Calculated properties

AM05 predicts that TiTaSiGe (space group Pmmm) has a density of states within about 0.2 eV of the Fermi level of 0.485 states/eV per atom.
r²SCAN predicts that AgBa₃N (space group P6₃/mmc) (remark: doubtful) has a density of states within about 0.2 eV of the Fermi level of 0.733 states/eV per atom.
GGA-PBEsol predicts that ordered Zr₀.₅Ti₀.₅N (space group R3̄m) (under biaxial strain of +1% in the (0001) plane) has a density of states within about 0.2 eV of the Fermi level of 0.376 states/eV per atom.
GGA-PBEsol predicts that ferric oxide (Fe₂O₃) (space group R3̄c) (under biaxial strain of +2% in the (0001) plane) (remark: doubtful: the average over energy may be far from the value at the Fermi level itself, and can even change the other way) has a density of states within about 0.2 eV of the Fermi level of 0.814 states/eV per atom.
revTPSS gives Ti₄CN₃ (space group Cmmm) a density of states within about 0.2 eV of the Fermi level of 0.359 states/eV per atom.
LDA (VWN) gives SnPtTe₄ (space group P2/m) a density of states within about 0.2 eV of the Fermi level of 0.380 states/eV per atom.
PW91 predicts that ordered TaW₀.₅Mo₁.₅ (space group Amm2) (shear strain of +6.75% between the [001] and [100] directions) has a density of states within about 0.2 eV of the Fermi level of 0.521 states/eV per atom.
DFT-LDA gives TaNbN2 (space group Imm2) (-3% biaxial strain in the (100) plane) a density of states within about 0.2 eV of the Fermi level of 0.081 states/eV per atom.
PBE+U predicts that BaCuZrO₄ (space group I4mm) (remark: doubtful) has a density of states within about 0.2 eV of the Fermi level of 0.094 states/eV per atom.
DFT-LDA predicts that CuVSSe (space group Pmm2) (under biaxial strain of -1% in the (001) plane) has a density of states within about 0.2 eV of the Fermi level of 0.453 states/eV per atom, a mean Fermi velocity of 2.510 10⁵ m/s, a spin polarisation near the Fermi level of 98.59 %, a largest spin moment on one atom of 2.193 μB, an energy relative to the unstrained cell of 0.940 meV/atom and a mean in-plane stress, positive in tension of -0.743 GPa.
r²SCAN predicts that NbTa₂Si₆ (space group C2/m) has a density of states within about 0.2 eV of the Fermi level of 0.275 states/eV per atom.
optB88-vdW gives PdCo2NiO4 (space group P2/m) (-1.5% biaxial strain in the (100) plane) (remark: doubtful) a density of states within about 0.2 eV of the Fermi level of 0.224 states/eV per atom.
DFT-LDA predicts that B11 TiCu (at 12 gigapascals) has a density of states within about 0.2 eV of the Fermi level of 0.547 states/eV per atom and a mean Fermi velocity of 4.133 10⁵ m/s.
r²SCAN predicts that HfZr₅Au₂Ag (space group Fmm2) has a density of states within about 0.2 eV of the Fermi level of 0.475 states/eV per atom.
DFT-LDA gives PtNiS₂ (space group R3m) a density of states within about 0.2 eV of the Fermi level of 0.558 states/eV per atom and a mean Fermi velocity of 5.079 10⁵ m/s.
DFT-LDA gives VPt₂Se₄Te₂ (space group P3̄m1) a density of states within about 0.2 eV of the Fermi level of 0.508 states/eV per atom, a spin polarisation near the Fermi level of 69.61 % and a largest spin moment on one atom of 1.497 μB.